Calculated properties

The ligand transfer F* + Ga(CH3)3 → CH3* + GaF(CH3)2, which hands CH3 to a top Sn atom (originally bonded to 6 F) on SnF4(001) (1.65 nm² cell) was studied in r2SCAN+rVV10, where its bond distance of the new C–Sn bond in the final state equals 2.10 Å.